DFT results

α-cristobalite SiO2(101) slab bearing 4.9 single silanols (≡Si-OH) per square nanometer of surface, band of the rock of CH3 bonded to Si (the 2nd highest in wavenumber of 4 such; one mode per cell) at the reacting site after the step O-H* + SiMe3Cl → O-SiMe2Cl* + CH4, 1.6 nm² surface cell by r2SCAN+rVV10 (remark: not checked against measurements; the product may have lower forms) => IR intensity per cell with the field normal to the surface 3.0 km/mol
clean Si(001)-(2×1) surface, band of the Si-H stretch of SiH bonded to three Si (one mode per cell) at the reacting site after the step SnH4(g) → SnH3* + H* (at the two atoms of one dimer (bare Si and bare Si)), 2.4 nm² surface cell by rev-vdW-DF2 (remark: not checked against measurements; the product may have lower forms) => IR intensity per cell with the field normal to the surface 10 km/mol
(0001)-oriented β-Si3N4 with 6.0 NH2 and 6.0 NH surface species per nm², band of the rock of NH2 bonded to two Si (one mode per cell) at the reacting site after the step N-MoCl4* + NH3 → N-MoCl3(NH2)* + HCl (earlier: MoCl5 binds at N-H and loses Cl as HCl; one surface proton had also moved), 1.5 nm² surface cell by rev-vdW-DF2 (remark: not checked against measurements; the product may have lower forms; less sure, as it couples to atoms that were held) => IR intensity per cell with the field normal to the surface 2.4 km/mol